crystal & space group & case & method & E_vac − E_VBM [eV] \\
\hline
CaNbP2O8 & C2/m, No. 12 & (11-1) slab, terminated by half a layer of CaO2 over O, from the bulk band edges & HSE06 & 6.34 \\